Crystal, Symmetry, Functional, Remark, Bulk over shear modulus, Longitudinal sound speed [km/s], Transverse sound speed [km/s], Mean sound speed [km/s], Debye temperature [K], Minimum lattice thermal conductivity [W/(m K)]
CaLa6Mg2, C2/m, r2SCAN meta-GGA, "metallic, and in good metals electrons carry most of the heat", 1.63, 3.17, 1.84, 2.04, 185, 0.35
Cr2Ti7O17, P-1, r2SCAN+U, -, 1.87, 9.11, 5.09, 5.67, 773, 2.3
La4SnP2, Cmcm, r2SCAN+rVV10, -, 2.16, 4.16, 2.23, 2.49, 235, 0.48
Y3Pt2Sn3, Cmcm, r2SCAN meta-GGA, "metallic, and in good metals electrons carry most of the heat", 2.03, 4.28, 2.34, 2.60, 271, 0.61